At the PBEsol+D3 level, the (010) surface of CuGa2AsSe2 (Cmc21) (6.8 Å film) shows an ionization energy of 5.1 eV. According to r2SCAN, Cu2In2Se3S (C2) has a shear modulus (Hill average) of 24.41 GPa, a Young's modulus (Hill average) of 64.99 GPa, an energy of mixing from CuInSe2 and CuInS2 in the I-42d structure of 1.870 meV/atom, a Poisson's ratio (Hill average) of 0.331, a longitudinal speed of sound in a polycrystal of 4.198 km/s and a transverse speed of sound in a polycrystal of 2.110 km/s. At the DD-RSH-CAM level, a strontium substitutional on indium (Sr(In)) in IGZO (InGaZnO4) (R3m) (1 in 4) shows a calculated widest gap near the Fermi level of 3.236 eV, a calculated gap between filled and empty levels of 0.000 eV, a net spin moment of the cell of 1 μB and a largest spin moment on one atom of 0.113 μB. Experiment gives undoped InGaZnO4 (phase not stated) a band gap of 3.4 eV. At the r²SCAN+D3(BJ) level, a phosphorus substitutional on selenium (P(Se)) in Hf2SnS5Se (P3m1) (1 in 4) shows a lattice constant a of 3.644 Å, a lattice constant c of 17.74 Å, a mean distance from the doped site to its 3 nearest neighbours of 2.566 Å and a change in volume per atom of -1.064 %. According to GFN1-xTB (tight binding), 1T-niobium disulfide (remark: doubtful: it relaxed to a cell whose proportions differ from the given one's by over 8%) has a density of states within about 0.4 eV of the Fermi level of 0.932 states/eV per atom. According to PBEsol, the (001) surface of Mg4YPt2 (P42/mnm) (8.9 Å film) has a surface energy of 1.1 J/m². According to PBEsol, a (11-20)-oriented surface of lead hafnate (PbHfO3) (R-3) (11.3 Å film) has a surface energy of 0.8 J/m². According to HSE06, LiTaRuSi (110) (F-43m) (10.6 Å film) has a work function of 3.8 eV. According to HSE03+SOC, the (001) surface of perovskite YGaO3 (Pnma) (10.5 Å film) has an ionization energy of 6.9 eV. According to PBEsol, Cd4HgSeTe4 (Imm2) (remark: doubtful: the gap is so narrow that the bands may be inverted) has a hole mass (harmonic mean over directions) of 0.093 m_e. At the HSE06 level, an oxygen substitutional on nitrogen (O(N)) (site 2 of 2) in Zr3Ti2TaN6 (C2/m) (1 in 18) shows a density of states within about 0.4 eV of the Fermi level of 0.322 states/eV per atom. According to r²SCAN+rVV10, a two-dimensional (2D) nanosheet of NbSe2I2 (C2/m) (2 layers) has an ionization energy of 5.4 eV. According to HSE06, CsCl-type potassium fluoride (110) (9.0 Å film) has an electron affinity of 0.6 eV. According to PBEsol, an arsenic substitutional on selenium (As(Se)) (site 2 of 2) in Pb7S3Se2Te2 (P1) (1 in 4) has a calculated gap between filled and empty levels of 0.000 eV. At the GFN1-xTB (tight binding) level, a phosphorus substitutional on germanium (P(Ge)) (site 1 of 3) in SnGe3Si10 (Cm) (1 in 6) shows a calculated gap between filled and empty levels of 0.000 eV. According to WC, an indium substitutional on yttrium (In(Y)) (site 1 of 2) in Y6SiS5 (C2/m) (1 in 18) (remark: doubtful: it includes the strain energy of another functional's geometry) has a substitution energy of 3.5 eV. At the r2SCAN level, a neutral titanium-on-aluminum antisite defect (Ti(Al)) (site 2 of 2) in Sc12TiAl3 (P4/mmm) (32-atom cell) shows a mean outward shift of the defect site's first shell of neighbours of -0.010 Å and a largest shift of a host atom of 0.049 Å. At the PBEsol level, Hf2NiSi2 (C2/m) shows a formation energy of -0.9 eV per atom. According to HSE06, Ti2Ru (001) (Cmcm) (11.0 Å film) (remark: doubtful: it includes the strain energy of another functional's geometry) has a surface energy of 2.5 J/m². According to r²SCAN+SOC, Y5Ge3C (P63/mcm) has a density of states within about 0.4 eV of the Fermi level of 0.485 states/eV per atom. According to HSE06, TiS3 (P21/m) has a calculated widest gap near the Fermi level of 1.084 eV and a calculated gap between filled and empty levels of 1.084 eV. In experiments on TiS3 (P21/m), the band gap is 1.3 eV. At the MACE-MPA-0 (machine-learned potential) level, Ni2AuCu8 (001) (C2/m) (11.0 Å film) shows a surface energy of 1.9 J/m². According to PBEsol, Ti3Se4 (010) (C2/m) (5.2 Å film) has a work function of 4.6 eV. At the r2SCAN level, SrZnSn2 (P21/m) shows a density of states within about 0.4 eV of the Fermi level of 0.230 states/eV per atom. At the r²SCAN-L level, a neutral gallium-on-arsenic antisite defect (Ga(As)) (site 3 of 3) in Ga6PAs5 (P-4m2) (24-atom cell, from the pure elements) (remark: doubtful: it includes the strain energy of another functional's geometry) shows a formation energy of 2.1 eV. At the BEEF-vdW level, an arsenic substitutional on oxygen (As(O)) (next to 6 Sr) in BaSr3O4 (Pm-3m) (1 in 16) shows a calculated widest gap near the Fermi level of 2.338 eV and a calculated gap between filled and empty levels of 0.000 eV. According to r2SCAN, Co2NiCu (11-20) (R3m) (6.2 Å film) has a magnetic moment of 1.1 μB per atom. At the r2SCAN level, Mg4Ag4Bi3Sb (I4mm) shows a calculated band gap of 0.0 eV. At the PBEsol level, Hf4NO (P21/c) shows a formation energy of -1.6 eV per atom. According to PBEsol, HfPdNiAl (P63mc) has an elastic constant C33 of 267.1 GPa, an elastic constant C44 of 58.38 GPa, a Poisson's ratio (Hill average) of 0.333, a longitudinal speed of sound in a polycrystal of 5.010 km/s, a transverse speed of sound in a polycrystal of 2.505 km/s and an elastic Debye temperature of 336.7 K. At the LDA level, Cu3Sn (0001) (P63/mmc) (6.4 Å film) shows a work function of 4.9 eV. According to PBEsol, Ru4GeSi3 (P4/mmm) has a formation energy of -0.6 eV per atom.